Simulation summary

When IrCo₆Ti₅ (Cmmm) (on the lattice of IrCo6Ni5) is calculated with HSE12, the calculated band gap is 0.00 eV.
When Mn₃Sn₂Se₂ (R3̄m) is calculated with PBEsol, the D(E) averaged from about 0.2 eV below to about 0.2 eV above E_F is 0.486 states/eV per atom, the spin polarisation in the vicinity of the Fermi level is -12.75 %, the largest local magnetic moment (spin contribution) is 1.847 μB, the magnetocrystalline anisotropy energy E_MCA (positive favors an easy axis) is 0.092 meV atom⁻¹, the magnetocrystalline anisotropy energy density (positive for an easy axis) is 0.869 MJ/m³ and the orbital part of the moment on the most strongly magnetic element is 0.034 μB.
When Cd₅MgSe₄Te₂ (P3m1) (+1.6% uniaxial strain along [11-20], other dimensions held) is calculated with PET-OMAD-S (machine-learned potential), the strain energy per atom is 1.500 meV atom⁻¹ and the σ_uniaxial (tensile > 0) is 0.997 GPa.
We ran HISS on NpAsS (P4/nmm) (+1% biaxial strain in the (001) plane) (remark: doubtful: the k-mesh, or the interpolation on it, may be too coarse) and found that its magnetic moment per atom is 1.24 Bohr magnetons per atom.
When Nb2Co2SiGe (P-4m2) (-1.2% uniaxial strain along [001]) is calculated with HSE06, the calculated E_g^dir is 1.922 eV, the harmonic mean of the directional hole effective masses is 0.581 m0, the strain energy per atom is 2.107 meV atom⁻¹ and the σ_uniaxial (tensile > 0) is -3.800 GPa.
When BaLa5S8 (I-4) is calculated with WC, the calculated band gap is 0.00 eV.
When Sc₅MnPd₄ (P4/mmm) (spins ferromagnetic) is calculated with PBEsol+SOC, the D(E) averaged from about 0.4 eV below to about 0.4 eV above E_F is 0.811 states/eV per atom and the largest absolute orbital contribution to an atom's magnetic moment is 0.022 μB.
We ran PBEsol on LiSr₂RuO₆ (I4/m) (remark: doubtful) and found that its volume is 11.7 Å³/atom.
We ran HSE12 on CuSnO2 (C2/m) (-4.5% biaxial strain in the (010) plane) and found that its magnetic moment per atom is 0.00 Bohr magnetons per atom.
When Li₂FeBr₅ (Cm) is calculated with HSE06, the magnetic moment per atom is 0.00 Bohr magnetons per atom.
We ran r2SCAN on ZnTlGaSe₂Te₂ (C2) and found that its lowest optical-branch frequency at the BZ center (negative for an imaginary mode) is 47.89 cm⁻¹.
We ran PBEsol on Cr4FeAl5 (P4/mmm) (on the lattice of Ti4FeAl5) and found that its R(589 nm) is 54.04 %, its index of refraction at 589 nm is 2.468, its absorption index k at 589 nm is 3.075, its index of refraction at 193 nm is 1.380 and its absorption index k at 193 nm is 2.713.